{"formula": "monoclinic ZrO2", "sg": "P21/c, monoclinic", "case": "complex of Cl at the O position and an O vacancy (Cl_O–V_O), charge +2, spin 1/2, on the O site with 3 Zr at a mean 2.09 Å and the O site with 3 Zr at a mean 2.09 Å, about C1 symmetry, nucleus: Zr with 6 O at 2.05 to 2.27 Å, with the most spin", "xc": "DD-PBE0 on HSE06 geometries", "remark": "not checked against measurements", "C_Q(⁹¹Zr) [MHz]": -42.0}
{"formula": "ordered Hf0.5Zr0.5O2", "sg": "Pc, monoclinic", "case": "complex of Al at the Hf position and H at an interstitial site (Al_Hf–H_i), polar orthorhombic phase, Hf and Zr in alternate (001) planes, charge -1, spin 1/2, about C1 symmetry, nucleus: Zr with 7 O at 2.06 to 2.48 Å, with the most spin", "xc": "HSE", "remark": "not checked against measurements; this charge is never the stable one", "C_Q(⁹¹Zr) [MHz]": 46.4, "asymmetry of the EFG tensor": 0.80}